compound  symmetry  case  functional  formation energy [eV per atom]
tetragonal Ca1 Co1 Sn1  P4/nmm  -  r2SCAN+rVV10  -0.34
Cu0.375Ag0.625AlSe2  I-42d  random alloy  r2SCAN meta-GGA  -0.74
Ta$_2$V$_{0.25}$Cr$_{0.75}$O$_6$  P4$_2$/mnm  chemically disordered alloy  r2SCAN+U  -2.94
tetragonal Ba1 P1 Zr1  P4/nmm  -  r2SCAN+rVV10  -1.04